Formula  Symmetry  System  Theory  Remark  Result
Na5H4F  R-3m  -1% biaxial strain in the (0001) plane  LDA  -  calculated band gap 3.2 eV
Sc3Cu4  I4/mmm  -0.8% biaxial strain in the (001) plane  HSE06  -  volume 17 Å³/atom
Al5Ga3N7Sb  P3m1, #156  -  LDA  doubtful: it includes the strain energy of another functional's geometry  energy of formation -1.1 eV/atom
Sr2TeCl2  P-3m1, #164  cell parameters taken from Ca2TeCl2  rev-vdW-DF2  -  bulk modulus 62 GPa